First-principles data

1. 4H-SiC [P63mc], interstitial B, 4H polytype, charge +3: r2SCAN (remark: such values missed their lab check; the frozen core may make Si's shifts 10 to 20% too large) mean initial-state Si 2p binding energy shift of 6 atoms at 2.3 Å from the defect centre, relative to the pristine crystal 1.69 eV
2. diamond cubic elemental silicon [Fd-3m, #227], As on a lattice site paired with As on a lattice site, charge state 0: r2SCAN (remark: such values missed their lab check; one k-point can split like atoms by about 0.3 eV; the frozen core may make Si's shifts 10 to 20% too large) mean initial-state Si 2p binding energy shift of 3 atoms at 2.7 Å from the defect centre, relative to the pristine crystal 0.28 eV, mean initial-state Si 2p binding energy shift of 3 atoms at 3.6 Å from the defect centre, relative to the pristine crystal 0.28 eV, silicon 2p initial-state chemical shift in binding energy, referenced to the perfect lattice and averaged over the 3 atoms in the lower-valued of 2 distinct sets lying 4.3 Å from the centre of the defect -0.06 eV, average initial-state Si 2p core-level shift (CLS, binding-energy scale) from pristine bulk for 2 atoms in the shell 4.3 Å from the defect center, higher in value of the shell's 2 environments 0.05 eV, mean initial-state Si 2p binding energy shift of 3 atoms at 4.9 Å from the defect centre, relative to the pristine crystal -0.01 eV, mean initial-state Si 2p binding energy shift of 2 atoms at 6.3 Å from the defect centre, relative to the pristine crystal -0.15 eV
3. α-quartz SiO2 [P3221], Sn on Si's site next to a vacancy of O, charge 0: r2SCAN (remark: such values missed their lab check; the frozen core may make Si's shifts 10 to 20% too large) initial-state chemical shift of the silicon 2p binding energy for one atom 2.1 Å from the centre of the defect, referenced to the perfect lattice 0.58 eV, initial-state chemical shift of the silicon 2p binding energy for one atom 3.4 Å from the centre of the defect, referenced to the perfect lattice -0.37 eV, initial-state ΔEB(Si 2p), defective minus perfect crystal, for a single atom 3.7 Å from the defect centre (lower signed value of 2 site types there) -0.49 eV, Si 2p BE shift vs. defect-free bulk in the initial-state approximation (single atom 3.7 Å from the defect centre, higher-valued of 2 environments at this distance) -0.34 eV